SrBa$_2$O$_3$ (space group P$\bar{3}$m1, #164) by LDA → min. optical phonon freq. at Γ (imag. as negative) 61.49 1/cm
MnLa$_2$O$_2$ (space group I4/mmm, #139) by r²SCAN (remark: not the ground state; doubtful: it relaxed to a cell whose proportions differ from the given one's by over 8%) → compression modulus 44 GPa
ScGd$_3$O (space group Pm$\bar{3}$m, #221), under biaxial strain of +1.2% in the (001) plane by PBEsol (remark: not the ground state) → min. optical phonon freq. at Γ (imag. as negative) 97.63 1/cm
CuNiCaSi (space group P$\bar{6}$m2, #187) by PBEsol → compression modulus 81 GPa